First-principles data

Formula, Space group, Case, Functional, Remark, Result
Ti3Ag, P4/nmm, "(100) surface, 5.7 Å film", HSE03, "doubtful: the cells may differ in a second way, such as a distortion that only some of them made, so their differences needn't come from the stated change", WF 3.66 eV
Fe2SSe, P4mm, "neutral Fe vacancy, 32-atom cell", rVV10, doubtful, DOS within ~0.4 eV of EF 0.703 states/eV per atom; spin polarisation near the Fermi level -7.76 %; total spin moment per cell 0.927 μB; maximum local spin moment 1.259 μB
Bi3TeSe3, P21/m, -, r²SCAN+SOC, -, DOS within ~0.4 eV of EF 0.314 states/eV per atom
Y2CdSe4, I41/amd, "Cl substitutional on Se, substituted fraction x = 1/16", DFT-PBEsol, -, substitution energy -0.36 eV
ScHf2Pt2, P4/mbm, "neutral antisite Hf on the Sc sublattice, 30-site supercell, all Δμ = 0 relative to the elemental phases", DFT (LDA), doubtful: it includes the strain energy of another functional's geometry, formation energy E_f 0.33 eV
Sc2Cu2Al2InSn, Cmmm, -, DFT-HSE06, -, volume per atom 18.1 Å³/atom
Fr2Te3(110) surface, Cmc21, d_slab = 20.8 Å, DFT-PBEsol, -, theoretical minimum direct band gap 0.640 eV
Y2GaSi2, Immm, -, DFT-r2SCAN, -, unit cell dimension a 4.039 Å; b-axis length 5.871 Å; c lattice constant 8.626 Å; mass density 4.932 g/cc; mean nearest-neighbour (NN) spacing 2.688 Å; minimum interatomic distance 2.394 Å
TiAlNb2C4(010) surface, C2/m, d_slab = 6.2 Å, DFT-HSE06, -, WF 3.77 eV
Sn4BiTe5, R-3m, "neutral Te monovacancy (site 1 of 3), 30-site supercell", vdW-DF-cx, -, DOS within ~0.4 eV of EF 0.292 states/eV per atom
AgAlSTe, Cc, -, PET-OMat-S (machine-learned potential), -, Voigt–Reuss–Hill shear modulus 18.74 GPa; VRH Young's modulus 49.93 GPa; highest zone-center phonon frequency of the computed cell 400.2 1/cm; Voigt-Reuss-Hill Poisson ratio ν_VRH 0.332; longitudinal wave velocity of the polycrystalline aggregate 3.989 km/s; isotropic aggregate VS 2.001 km/s
ZrTi3NbN5, R3m, "neutral Ti monovacancy (site 3 of 3), 40-site supercell, all Δμ = 0 relative to the elemental phases", GAM, doubtful: it includes the strain energy of another functional's geometry, formation energy E_f 1.97 eV
CrMn2C, Cmcm, "neutral Mn vacancy, 24-atom cell", DFT-PBEsol, -, DOS within ~0.4 eV of EF 0.981 states/eV per atom
Sc3RhCo2Ge3, Amm2, -, PET-OMat-S (machine-learned potential), without LO-TO splitting, highest optical phonon frequency at Γ 298 1/cm
InGa4NAs4(11-20) surface, R3m, d_slab = 5.9 Å, HISS, -, theoretical minimum direct band gap 1.502 eV
Ag2PdCd, P4/mmm, -, DFT-r2SCAN, -, mass density 10.53 g/cc; mean nearest-neighbour (NN) spacing 2.862 Å; average distance between Ag and its 12 nearest neighbours 2.895 Å; average distance between Pd and its 12 nearest neighbours 2.895 Å